First-principles data

Compound	Symmetry	System	Method	Theoretical E_gap [eV]
orthorhombic Ge1 O4 Pb2	Fddd	-	HSE06	3.15
orthorhombic Ce1 O4 Sr2	Pbam	(010) face, 5.1 Å thick film	r2SCAN	2.61